Computed values

r2SCAN meta-GGA gives the N–N complex (N_i–N_i) in alpha-GaN (q = 0) (remark: such values missed their lab check, which had only other elements) an initial-state ΔBE(Ga 2p) vs. defect-free crystal (single atom at r = 3.3 Å from defect center) of -0.03 eV and an initial-state ΔBE(Ga 2p) vs. defect-free crystal (single atom at r = 4.3 Å from defect center) of -0.24 eV. r2SCAN meta-GGA gives interstitial H next to interstitial O in β-Ga2O3 [C2/m] (charge +1, on the O site with 3 Ga at 1.84 to 1.94 Å) (remark: such values missed their lab check, which had only other elements) an initial-state ΔBE(Ga 2p) vs. defect-free crystal (single atom at r = 3.5 Å from defect center) of 0.38 eV.